When a (010)-oriented O1 P1 Ta1 surface (space group P2_1/c, No. 14) (t_film = 5.7 Å) is calculated with r2SCAN, the EA is 4.72 eV.
We ran PBE on the (11-20) surface of Cd4As2S (space group P3m1) (11.1 Å film) and found that its EA is 4.26 eV.
When a two-dimensional structure of I1 Lu1 P1 Tl1 is calculated with AM05 (remark: doubtful), the EA is 3.12 eV.
When a (11-20)-oriented Li2 Si3 Zn1 surface (space group P3m1, No. 156) (t_film = 4.1 Å) is calculated with PBE, the EA is 3.64 eV.
We ran LDA on a (11-20)-oriented As1 In4 N1 P2 surface (space group R3m, No. 160) (t_film = 6.1 Å) and found that its EA is 4.56 eV.
When a (010)-oriented O3 Y2 surface (space group Pbcn, No. 60) (t_film = 5.8 Å) is calculated with LDA, the EA is 2.78 eV. Experimentally, O3 Y2 (Ia-3) has an electron affinity of 1.84 eV.
When a two-dimensional structure of ordered SnS0.5Se1.5 (space group Pm, No. 6) (1L nanosheet) is calculated with HSE06 (remark: doubtful), the EA is 5.18 eV.
We ran LDA on the (010) surface of NaCdSb (space group Pnma) (7.1 Å film) and found that its EA is 3.98 eV.